Calculated properties

At the DFT-r2SCAN level, P on Si's site near Si on Ni's site in nickel monosilicide (NiSi) (Pnma) (remark: not checked against measurements) shows a formation energy relative to the P_Ni substitution of -0.27 eV.